Q: What does r2SCAN on r2SCAN+rVV10 geometries give for a surface Y atom (bonded to 5 O; 0.8 Å below the surface's top heavy atom; one of 12 alike) of adsorbate-free Y2O3(111) in the bixbyite structure?
A: The ground-state q_Bader(Y) is 2.18 e, the Bader charge of Y with the core hole (hole charge included) is 2.48 e and the initial-state Y 3d5/2 CLS range over like atoms (max − min) is 0.38 eV.

Task: estimate the r2SCAN+rVV10 result for one Y atom on free-standing monolayer GaS with one S vacancy in the upper face (where it lands from below).
Answer: Bader charge of Y 1.76 e, atomic moment of yttrium by Hirshfeld analysis 0.02 μB, N↑ − N↓ 1 μB, shortest Y-S distance 2.56 Å and shortest Y-Ga distance 2.71 Å

Task: estimate the r2SCAN+rVV10 result for one Y atom on free-standing graphene with a hexavacancy (one ring removed) (at its landing site).
Answer: Bader charge of Y 2.08 e, atomic moment of yttrium by Hirshfeld analysis 0.00 μB, N↑ − N↓ 0 μB and shortest Y-C distance 2.78 Å

Task: estimate the r²SCAN result for Y substituting for Cu at the (111) coherent twin boundary in Cu [Fm-3m].
Answer: Bader charge of Y at the site nearest the fault plane 1.52 e, nearest-neighbor distance of Y on the site nearest the fault plane 2.659 Å, Q_Bader(Y), far from the fault 1.51 e, shortest bond length of Y in the bulk-like region away from the fault 2.656 Å and relaxation volume far from the fault 16.7 Å^3